Computed values

Compound	Symmetry	System	Method	Remark	Result
ordered TaW0.5Mo2.5N4	P3m1	-	PET-MAD-S 1.6 (machine-learned potential)	-	elastic tensor component C44 177.4 GPa; Poisson's ratio (Voigt–Reuss–Hill average) 0.244
PtB(11-20)	P-3m1	9.2 Å film	r²SCAN+SOC	-	density of states within about 0.2 eV of the Fermi energy 0.265 states/eV per atom
ordered W0.5Mo0.5S0.5Se1.5	Pmm2	-	DD-PBE0	-	calculated widest DOS gap near the Fermi level EF 1.279 eV; calculated E_LUMO − E_HOMO 1.279 eV
Zn6Se5Te(10-10)	P31m	18.1 Å film	hybrid DFT (HSE06)	-	calculated Eg^dir 2.582 eV
ScBiTe3	-	neutral Sc-on-Bi antisite defect (Sc_Bi) in a sheet, 35-atom cell	DFT (r2SCAN)	doubtful	IP 6.25 eV
Cu2HgGeS2Se2(110)	Fmm2	14.0 Å film	DFT-PBEsol	-	work function Φ 4.92 eV
In2GaNSb2(11-20)	P3m1	8.2 Å film	r²SCAN+D3(BJ)+SOC	-	EA 4.42 eV
SrRh4Si3	P4/mmm	-	HSE12s	-	density of states within about 0.4 eV of the Fermi energy 0.302 states/eV per atom
W4IrRh3Ni16	P-43m	-	DFT (r2SCAN)	-	calculated band gap 0.00 eV
CrCo2Ge(110)	Fm-3m	8.0 Å film	hybrid DFT (HSE06)	doubtful: it includes the strain energy of another functional's geometry	surface energy per unit area 2.08 J/m^2
Mn2Te3	P63/mcm	(10-11) surface, 4.0 Å film	PBEsol+DMFT	-	largest lasting magnetic moment of any d shell in the paramagnetic regime 3.489 μ_B; largest instantaneous d-electron local moment 3.666 μ_B
NdAsO4	I41/a	(001) surface, 8.6 Å film	DFT (r2SCAN)	-	calculated band gap 2.04 eV
Pt4Au5	I4/mmm	-	DFT (r2SCAN)	-	volume 16.5 A^3/atom
PbHg4Se5(100)	Imm2	6.6 Å film	hybrid DFT (HSE06)	-	calculated band gap 1.44 eV
CsRbAuP	Ama2	neutral He interstitial (He_i), 32-atom cell, from the pure elements	MS1	doubtful: it includes the strain energy of another functional's geometry	formation energy 0.55 eV
FeIr2Co4	Amm2	-	DFT (r2SCAN)	-	total magnetic moment per atom 1.63 μ_B/atom